BiSc3P2 in P6_3/mmc was studied in HSE06, where its calculated band gap equals 0.00 eV.
Ca2Sb2O2Se3 in C2/m was studied in r2SCAN, where its calculated band gap equals 0.44 eV.
BiMoS in C2/m was studied in HSE06, where its calculated band gap equals 0.00 eV.
HgPbO3 in R-3 was studied in HSE06, where its calculated band gap equals 0.07 eV.
CaLa8S12 in Cc was studied in HSE06, where its calculated band gap equals 0.00 eV.
Within HSE06, C3H4BrN3O3Pb in Pna2_1 is found to have a calculated band gap of 4.30 eV.
IrCeSi in P2_13 was studied in r2SCAN, where its calculated band gap equals 0.00 eV.
Within HSE06, SnHf2F11 in Ibam is found to have a calculated band gap of 1.58 eV.
Within HSE06, IrBr2Cl6 in C2/c is found to have a calculated band gap of 0.96 eV.
C3H6N4O in P2_1/c was studied in HSE06, where its calculated band gap equals 6.22 eV.
Within HSE06, Bi2AcO4Br in P4/mmm is found to have a calculated band gap of 1.98 eV.
CuCa3Ba in Pm-3m was studied in r2SCAN, where its calculated band gap equals 0.00 eV.
Within r2SCAN, K2BC3N3 in Fdd2 is found to have a calculated band gap of 2.74 eV.
Within r2SCAN, PtMgO2 in Cmmm is found to have a calculated band gap of 0.00 eV.
Within HSE06, MgCl2O8 in P2_1/c is found to have a calculated band gap of 7.87 eV.
Within HSE06, LaKGeS4 in P2_1 is found to have a calculated band gap of 3.34 eV. Measurements on it find a band gap of 3.4 eV (monoclinic).
Within HSE06, EuCaP2O7 in P-1 is found to have a calculated band gap of 3.24 eV.
CsYP2Se5S2 in C2 was studied in r²SCAN+rVV10, where its calculated band gap equals 1.79 eV.
Within r2SCAN, TaInS2 in P6_3/mmc is found to have a calculated band gap of 0.00 eV.
Sc4SiC2Sb in P-6m2 was studied in r2SCAN, where its calculated band gap equals 0.00 eV.
YLi3Br4Cl2 in C2 was studied in HSE06, where its calculated band gap equals 5.31 eV.
Within HSE06, Rb2SiSe3 in C2/m is found to have a calculated band gap of 2.93 eV.
In2S3 in R-3 was studied in r2SCAN, where its calculated band gap equals 1.01 eV. Experiment gives In2S3 (β, I41/amd) a band gap of 2.0 eV.
Within HSE06, Hf7CeO16 in P1 is found to have a calculated band gap of 3.68 eV.
Within r2SCAN, Pd4As3Se5 in R3 is found to have a calculated band gap of 0.00 eV.
BiY5Te4 in Immm was studied in HSE06, where its calculated band gap equals 0.00 eV.
Al5IrCo4 in P4/mmm was studied in r2SCAN, where its calculated band gap equals 0.00 eV.
Within HSE06, HgCs2H2Br6 in C2/m is found to have a calculated band gap of 2.63 eV.
Within r2SCAN, AuCu9Pt2 in P4/mmm is found to have a calculated band gap of 0.00 eV.
CdHg3Te4 in Pmn2_1 was studied in GW (G₀W₀@HSE06), where its calculated band gap equals 0.44 eV.
Within HSE06, UCaNa2F8 in I-4m2 is found to have a calculated band gap of 3.52 eV.
Within r²SCAN+U, CaFe4(PO4)4 in P-1 is found to have a calculated band gap of 1.13 eV.